{"formula": "layered hexagonal Al0.75Sc0.25N (layers constrained to be planar) co-doped with 8.33% Si on the cation sublattice and 8.33% C on the anion sublattice", "case": "no applied stress, one SQS realization with cell contents Al32Sc12Si4C4N44", "xc": "r2SCAN+rVV10", "average AIM (Bader) charge of Al [e]": 2.51, "average AIM (Bader) charge of Si [e]": 3.03, "average AIM (Bader) charge of Sc [e]": 1.88, "average AIM (Bader) charge of N [e]": -2.34, "average AIM (Bader) charge of C [e]": -3.01}
{"formula": "planar-constrained hexagonal h-AlN with 8.33% of the cations replaced by Y", "case": "0% biaxial strain relative to the wurtzite phase's (0001) plane, one Al44Y4N48 SQS cell", "xc": "r2SCAN+rVV10", "average AIM (Bader) charge of Al [e]": 2.52, "average AIM (Bader) charge of Y [e]": 1.93, "average AIM (Bader) charge of N [e]": -2.47}